First-principles data

Calculations on tetragonal Ag1 Nb1 (P4/nmm, #129) with LDA yield a density of states N(E) averaged over approximately E_F ± 0.2 eV of 0.821 states/eV per atom and a ⟨v_F⟩ of 3.891 10⁵ m/s.
Calculations on rhombohedral Ir4 P4 S1 Se3 (R3, #146) with PBEsol yield a formation energy of -0.72 eV per atom.
With PBEsol, we obtain for tetragonal Cr3 Pt4 (I4/mmm, #139) a cell volume per atom of 13.4 Å^3/atom.
With r2SCAN, we obtain for trigonal Cu5 Ni4 Sn3 (P3m1, #156) (-0.5% biaxial strain in the (11-20) plane) a cell volume per atom of 13.2 Å^3/atom.